Computed values

Formula & Space group & System & Method & Spin population summed over all C atoms [electrons] & Spin population summed over all Cr atoms [electrons] & Spin population summed over all Si atoms [electrons] \\
\hline
4H-SiC & No. 186 & substitutional Cr on the Si site, 4H polytype, charge -2, spin 2, on the quasi-cubic site of Si, about C3v symmetry & DD-PBE0 on HSE06 geometries & 0.25 & 3.29 & 0.46 \\